DFT-PBE gives Li<sub>2</sub>BaTe<sub>2</sub> (lithium barium telluride) (space group I4/mmm, no. 139) a mean atomic volume of 28.8 A^3/atom. DFT (r2SCAN) gives Rb<sub>8</sub>Fe<sub>2</sub>Au<sub>7</sub>As<sub>2</sub> (rubidium iron gold arsenide) (space group I4/mmm, no. 139) a mean atomic volume of 31.2 A^3/atom.